Computed values

NbZn₃/diamond(100) interface
functional: DFT (r2SCAN)
interfacial energy per unit area (γ_int): 4.22 J/m^2

Pt-doped TiN(111)/4H-SiC(0001) interface (Pt on Ti site), 2D concentration of 3.05×10¹⁴ atoms per cm²
functional: DFT (r2SCAN)
remark: the contact is strongly strained; a lone dopant may differ; an idealized interface; this method failed its lab check on Si and Ge
site energy when replacing titanium in the second atomic layer of TiN, with the main interface site taken as zero: 0.00 eV
relative energy (Ti site in bulk-like TiN vs. main interface site): 0.10 eV

P63/mmc Ta2GaC(0001) on Pm-3m VTc(111)
functional: r2SCAN+rVV10
W_sep: 4.68 J/m^2
closest atomic contact across the interface: 2.41 angstrom
contact potential difference Φ(Ta₂GaC) − Φ(VTc): 0.80 eV

PtSn₄/AlGaAs₂(001) interface
functional: r2SCAN with HSE06 band edges
remark: this method failed its lab check
Schottky barrier Φ_n: 0.95 eV
Schottky barrier Φ_p: 0.79 eV